First-principles data

Mo-site W at the symmetric tilt grain boundary with (114) boundary plane and [1-10] tilt axis in C11b MoSi2, 1 solute atom per 0.81 nm²; DFT (r2SCAN) (remark: not checked against measurements); segregation energy from a substitutional site in bulk MoSi2 (negative if bound) (most stable site) 0.02 eV